1. WOCl2 adsorbed on Si-terminated tetragonal WSi2(112): rev-vdW-DF2 (remark: this method missed its lab check on binding energies; some starts fell apart, so it may be short-lived) harmonic Gibbs free energy of adsorption at 10 Pa and 200 °C -2.60 eV, harmonic Gibbs free energy of adsorption at 10 Pa and 300 °C -2.29 eV, harmonic Gibbs free energy of adsorption at 10 Pa and 400 °C -2.00 eV
2. C2H4(ads) on Ti5Si3(0001) with Si/Ti termination: optB88-vdW//rev-vdW-DF2 (remark: the same calculation in rev-vdW-DF2 missed its lab check on binding energies; the program warned about an electronic state) harmonic Gibbs free energy of adsorption at 10 Pa and 200 °C -0.65 eV, harmonic Gibbs free energy of adsorption at 10 Pa and 300 °C -0.39 eV, harmonic Gibbs free energy of adsorption at 10 Pa and 400 °C -0.13 eV
3. AlH(CH3)F(ads) on IrAl(110) with Al/Ir termination: r2SCAN+rVV10//rev-vdW-DF2 (remark: the same calculation in rev-vdW-DF2 missed its lab check on binding energies; a bond is so stretched that an adsorbate may be little more than its pieces) harmonic Gibbs free energy of adsorption at 10 Pa and 200 °C -2.26 eV, harmonic Gibbs free energy of adsorption at 10 Pa and 300 °C -1.99 eV, harmonic Gibbs free energy of adsorption at 10 Pa and 400 °C -1.72 eV
4. CO surface species on an Al3Ta(110) slab with aluminum termination: rev-vdW-DF2 (remark: this method missed its lab check on binding energies) harmonic Gibbs free energy of adsorption at 10 Pa and 200 °C 0.20 eV, harmonic Gibbs free energy of adsorption at 10 Pa and 300 °C 0.43 eV, harmonic Gibbs free energy of adsorption at 10 Pa and 400 °C 0.66 eV
5. N2H4/Cu(111) adsorption system: optB88-vdW//rev-vdW-DF2 (remark: the same calculation in rev-vdW-DF2 missed its lab check on binding energies) harmonic Gibbs free energy of adsorption at 10 Pa and 200 °C 0.33 eV, harmonic Gibbs free energy of adsorption at 10 Pa and 300 °C 0.56 eV, harmonic Gibbs free energy of adsorption at 10 Pa and 400 °C 0.78 eV
6. Al(CH3CH(CH2)CH3)2(N(CH3)2) adsorbed on Al-terminated γ-TiAl(110): r2SCAN+rVV10//rev-vdW-DF2 (remark: the same calculation in rev-vdW-DF2 missed its lab check on binding energies; the slab's lower magnetic state isn't used) harmonic Gibbs free energy of adsorption at 10 Pa and 200 °C -0.41 eV, harmonic Gibbs free energy of adsorption at 10 Pa and 300 °C -0.09 eV, harmonic Gibbs free energy of adsorption at 10 Pa and 400 °C 0.22 eV
7. CH3C(CH3)O/Mo(110) adsorption system: optB88-vdW//rev-vdW-DF2 (remark: the same calculation in rev-vdW-DF2 missed its lab check on binding energies) harmonic Gibbs free energy of adsorption at 10 Pa and 200 °C -0.58 eV, harmonic Gibbs free energy of adsorption at 10 Pa and 300 °C -0.29 eV, harmonic Gibbs free energy of adsorption at 10 Pa and 400 °C -0.01 eV
8. adsorbed cyclo-CH2CH2CH2CH2CH2 on the (0001) surface of cobalt: rev-vdW-DF2 (remark: this method missed its lab check on binding energies) harmonic Gibbs free energy of adsorption at 10 Pa and 200 °C 0.61 eV, harmonic Gibbs free energy of adsorption at 10 Pa and 300 °C 0.85 eV, harmonic Gibbs free energy of adsorption at 10 Pa and 400 °C 1.07 eV
9. SiCl4/Rh(211) adsorption system: optB88-vdW//rev-vdW-DF2 (remark: the same calculation in rev-vdW-DF2 missed its lab check on binding energies) harmonic Gibbs free energy of adsorption at 10 Pa and 200 °C 0.29 eV, harmonic Gibbs free energy of adsorption at 10 Pa and 300 °C 0.52 eV, harmonic Gibbs free energy of adsorption at 10 Pa and 400 °C 0.76 eV
10. Al(C2H5)F2(ads) on NiAl(110) with Al/Ni termination: optB88-vdW//rev-vdW-DF2 (remark: the same calculation in rev-vdW-DF2 missed its lab check on binding energies) harmonic Gibbs free energy of adsorption at 10 Pa and 200 °C -0.52 eV, harmonic Gibbs free energy of adsorption at 10 Pa and 300 °C -0.24 eV, harmonic Gibbs free energy of adsorption at 10 Pa and 400 °C 0.03 eV
11. NiCp2 adsorbed on Ni/Si-terminated NiSi(111): optB88-vdW//rev-vdW-DF2 (remark: the same calculation in rev-vdW-DF2 missed its lab check on binding energies) harmonic Gibbs free energy of adsorption at 10 Pa and 200 °C -0.43 eV, harmonic Gibbs free energy of adsorption at 10 Pa and 300 °C -0.13 eV, harmonic Gibbs free energy of adsorption at 10 Pa and 400 °C 0.17 eV
12. TiF3 on the silicon-terminated (021) surface of C49-phase TiSi2 (lattice parameters a < c < b): optB88-vdW//rev-vdW-DF2 (remark: the same calculation in rev-vdW-DF2 missed its lab check on binding energies; the surface itself rearranges) harmonic Gibbs free energy of adsorption at 10 Pa and 200 °C -0.99 eV, harmonic Gibbs free energy of adsorption at 10 Pa and 300 °C -0.71 eV, harmonic Gibbs free energy of adsorption at 10 Pa and 400 °C -0.43 eV